Computed values

* In4AlAs5 (space group R3m), (11-20) facet, 4.3 Å thick layer: RPBE electron affinity (EA) 3.23 eV
* half-Heusler ZrCoSb (space group F-43m), S substituting for Sb, on 1 of 8 sublattice sites: PBE calculated largest gap near E_F 1.073 eV, calculated HOMO-LUMO energy gap ΔE_HL 0.000 eV